Simulation summary

According to HSE06+D3(BJ), an As-on-O substitution (AsO) (2-fold site) in copper metasilicate (No. 51) (substitution level 1/24) (remark: not the ground state; doubtful: it includes the strain energy of another functional's geometry) has a substitution energy E_sub of 6.35 eV.
According to optB86b-vdW, Hg substituting for Al (site 1 of 3) in MgLa2Zn3Al4 (C222) (1 in 12) (remark: doubtful: it includes the strain energy of another functional's geometry) has a substitution energy E_sub of 0.31 eV.
According to AM05, a Ta-on-Zn substitution (TaZn) in wurtzite zinc sulfide (substitution level 1/18) (remark: doubtful: it includes the strain energy of another functional's geometry) has a substitution energy E_sub of 3.63 eV.
According to DFT (PBEsol), a Rh-on-Lu substitution (RhLu) in lutetium tantalate (No. 13) (substitution level 1/4) has a substitution energy E_sub of 8.43 eV.
At the DFT (PBEsol) level, In substituting for Ge (6-fold site) in Ta10Ge7 (P-31m) (1 in 14) shows a substitution energy E_sub of 2.71 eV.
At the MS2 level, Pt substituting for Ca in CaCuO2 (P4/mmm) (1 in 8) (remark: doubtful: it includes the strain energy of another functional's geometry) shows a substitution energy E_sub of 7.74 eV.
According to DFT-LDA, a Pb-on-In substitution (PbIn) (site 2 of 2) in ordered In₀.₇₅Ga₀.₂₅As₀.₅Sb₀.₅ (No. 25) (substitution level 1/12) (remark: doubtful: it includes the strain energy of another functional's geometry) has a substitution energy E_sub of 0.94 eV.
According to DFT (PBEsol), a P-on-N substitution (PN) in As₃H₄MnNS₆ (No. 146) (substitution level 1/4) has a substitution energy E_sub of 2.71 eV.
At the r2SCAN meta-GGA level, a Sc-on-Ta substitution (ScTa) (site 1 of 2) in TiTa₂NbC₄ (titanium tantalum niobium carbide) (No. 99) (substitution level 1/8) (remark: doubtful) shows a substitution energy E_sub of -0.70 eV.
At the DFT-LDA level, an Ag-on-Ru substitution (AgRu) in intermetallic Ti₃MoRu₂ (No. 123) (substitution level 1/8) (remark: doubtful: it includes the strain energy of another functional's geometry) shows a substitution energy E_sub of 1.69 eV.
At the r2SCAN+rVV10 level, a P-on-S substitution (PS) in PdPt₃S₄ (palladium platinum sulfide) (No. 84) (substitution level 1/16) shows a substitution energy E_sub of 0.72 eV.
At the DFT (PBEsol) level, a Cd-on-Al substitution (CdAl) in B20 AlPd (substitution level 1/16) shows a substitution energy E_sub of 1.58 eV.
At the HSE06 hybrid DFT level, a Fe-on-Al substitution (FeAl) in ordered ZrIn₀.₅Al₀.₅ (No. 139) (substitution level 1/8) shows a substitution energy E_sub of 1.18 eV.
At the r2SCAN meta-GGA level, a F-on-S substitution (FS) (3-fold site) in a sheet of scandium(III) sulfide (substitution level 1/21) shows a substitution energy E_sub of -2.04 eV.
According to PET-OMAD-S (machine-learned potential), a Bi-on-Ge substitution (BiGe) in Rb₂CdGe (rubidium cadmium germanide) (No. 63) (substitution level 1/8) has a substitution energy E_sub of -0.73 eV.
According to HSE06 hybrid DFT, a Se-on-As substitution (SeAs) in As₂Ga₅InP₄ (No. 21) (substitution level 1/4) (remark: doubtful: it includes the strain energy of another functional's geometry) has a substitution energy E_sub of 0.89 eV.